Computed values

We ran WC on intermetallic Ca6ZnAl(100) (I4/mmm) (10.5 Å thick) and found that its near-Fermi-level density of states (DOS, window half-width ≈ 0.2 eV) is 0.864 states/eV per atom.